{"compound": "anatase titania", "space_group": "I4_1/amd, No. 141", "system": "substitutional tin impurity at the titanium site (Sn_Ti), with the pure elements as reservoirs", "method": "r2SCAN with HSE06 band edges", "remark": "not checked against measurements", "energy of defect formation with the Fermi level at the gap centre [eV]": 4.96, "most stable charge state with the Fermi level at midgap [e]": 0.00}
{"compound": "orthorhombic tantalum(V) nitride", "system": "substitutional copper impurity at the tantalum site (Cu_Ta), on the 8f site with 6 N neighbours at a mean 2.09 Å, with the pure elements as reservoirs", "method": "HSE", "remark": "a hybrid suits this metal reservoir poorly; not checked against measurements", "energy of defect formation with the Fermi level at the gap centre [eV]": 7.43, "most stable charge state with the Fermi level at midgap [e]": 1, "formation energy at the VBM for charge state +2 [eV]": 5.42, "formation energy at the VBM for charge state +1 [eV]": 6.29, "formation energy at the VBM for charge state -3 [eV]": 11.74, "formation energy at the VBM for charge state -4 [eV]": 13.98}
{"compound": "monoclinic arsenic selenide", "space_group": "C2/m, No. 12", "system": "substitutional oxygen impurity at the selenium site (O_Se), on the 4i site with 3 As neighbours at a mean 2.64 Å, with the pure elements as reservoirs", "method": "rev-vdW-DF2 with HSE06 band edges", "remark": "a lower state may be missing; not checked against measurements", "energy of defect formation with the Fermi level at the gap centre [eV]": -1.09, "most stable charge state with the Fermi level at midgap [e]": 0.00}
{"compound": "germanium", "system": "interstitial manganese (Mn_i), with the pure elements as reservoirs", "method": "rev-vdW-DF2 with HSE06 band edges", "remark": "an unsure finite-size correction; a lower state may be missing; not checked against measurements", "energy of defect formation with the Fermi level at the gap centre [eV]": 2.25, "most stable charge state with the Fermi level at midgap [e]": 1}
{"compound": "indium(III) phosphide", "system": "substitutional arsenic impurity at the phosphorus site (As_P), with the pure elements as reservoirs", "method": "r2SCAN+rVV10 with HSE06 band edges", "remark": "not checked against measurements", "energy of defect formation with the Fermi level at the gap centre [eV]": 0.02, "most stable charge state with the Fermi level at midgap [e]": 0.00}
{"compound": "3C-SiC", "space_group": "F-43m", "system": "As on Si's site, with the pure elements as reservoirs", "method": "HSE", "remark": "not checked against measurements", "energy of defect formation with the Fermi level at the gap centre [eV]": 1.74, "most stable charge state with the Fermi level at midgap [e]": 1, "formation energy at the VBM for charge state +1 [eV]": 0.62}
{"compound": "CaF2", "space_group": "Fm-3m", "system": "Cl on F's site, with the pure elements as reservoirs", "method": "HSE", "remark": "not checked against measurements", "energy of defect formation with the Fermi level at the gap centre [eV]": 3.72, "most stable charge state with the Fermi level at midgap [e]": 0.00, "formation energy at the VBM for charge state +4 [eV]": -0.62, "formation energy at the VBM for charge state +2 [eV]": 0.32, "formation energy at the VBM for charge state 0 [eV]": 3.72}
{"compound": "Pb2ZrTiO6", "space_group": "R3m", "system": "C on Pb's site, on the 3a site with 9 O neighbours at a mean 2.77 Å, with the pure elements as reservoirs", "method": "HSE", "remark": "not checked against measurements", "energy of defect formation with the Fermi level at the gap centre [eV]": 1.30, "most stable charge state with the Fermi level at midgap [e]": 2, "formation energy at the VBM for charge state +2 [eV]": -2.62}
{"compound": "wurtzite GaN", "space_group": "P63mc", "system": "Mo on Ga's site, with the pure elements as reservoirs", "method": "r2SCAN with HSE06 band edges", "remark": "not checked against measurements", "energy of defect formation with the Fermi level at the gap centre [eV]": 1.84, "most stable charge state with the Fermi level at midgap [e]": 1}
{"compound": "rhombohedral YOF", "space_group": "R-3m", "system": "Zn on Y's site, with the pure elements as reservoirs", "method": "HSE", "remark": "a hybrid suits this metal reservoir poorly; not checked against measurements", "energy of defect formation with the Fermi level at the gap centre [eV]": 6.64, "most stable charge state with the Fermi level at midgap [e]": -1, "formation energy at the VBM for charge state +1 [eV]": 6.87, "formation energy at the VBM for charge state -1 [eV]": 9.96}
{"compound": "bixbyite In2O3", "space_group": "Ia-3", "system": "Ce on In's site, on the 24d site with 6 O neighbours at a mean 2.19 Å, with the pure elements as reservoirs", "method": "rev-vdW-DF2 with HSE06 band edges", "remark": "not checked against measurements", "energy of defect formation with the Fermi level at the gap centre [eV]": -5.53, "most stable charge state with the Fermi level at midgap [e]": 1}
{"compound": "beta-Ga2O3", "space_group": "C2/m", "system": "interstitial Fe, with the pure elements as reservoirs", "method": "HSE", "remark": "a lower state may be missing; a hybrid suits this metal reservoir poorly; not checked against measurements", "energy of defect formation with the Fermi level at the gap centre [eV]": 0.58, "most stable charge state with the Fermi level at midgap [e]": 2, "formation energy at the VBM for charge state +4 [eV]": -5.75, "formation energy at the VBM for charge state +3 [eV]": -5.75, "formation energy at the VBM for charge state +2 [eV]": -3.64, "formation energy at the VBM for charge state +1 [eV]": -0.19}
{"compound": "tetragonal GeSi3", "space_group": "P-4m2, No. 115", "system": "substitutional zirconium impurity at the silicon site (Zr_Si), an ordered alloy, on the 2g site with 2 Si + 2 Ge neighbours at a mean 2.38 Å, with the pure elements as reservoirs", "method": "HSE", "remark": "a hybrid suits this metal reservoir poorly; not checked against measurements", "energy of defect formation with the Fermi level at the gap centre [eV]": 2.01, "most stable charge state with the Fermi level at midgap [e]": 0.00, "formation energy at the VBM for charge state 0 [eV]": 2.01}
{"compound": "alpha-silicon nitride", "system": "interstitial iron (Fe_i), with the pure elements as reservoirs", "method": "HSE", "remark": "a lower state may be missing; a hybrid suits this metal reservoir poorly; not checked against measurements", "energy of defect formation with the Fermi level at the gap centre [eV]": 2.48, "most stable charge state with the Fermi level at midgap [e]": 1, "formation energy at the VBM for charge state +2 [eV]": -2.55, "formation energy at the VBM for charge state +1 [eV]": -0.58, "formation energy at the VBM for charge state -1 [eV]": 9.30, "formation energy at the VBM for charge state -3 [eV]": 19.41}
{"compound": "rutile magnesium fluoride", "system": "substitutional antimony impurity at the magnesium site (Sb_Mg), with the pure elements as reservoirs", "method": "rev-vdW-DF2 with HSE06 band edges", "remark": "not checked against measurements", "energy of defect formation with the Fermi level at the gap centre [eV]": 6.12, "most stable charge state with the Fermi level at midgap [e]": 1}
{"compound": "monoclinic HZO", "space_group": "P2_1, No. 4", "system": "substitutional silicon impurity at the hafnium site (Si_Hf), an ordered alloy, with the pure elements as reservoirs", "method": "rev-vdW-DF2 with HSE06 band edges", "remark": "not checked against measurements", "energy of defect formation with the Fermi level at the gap centre [eV]": 4.47, "most stable charge state with the Fermi level at midgap [e]": 0.00}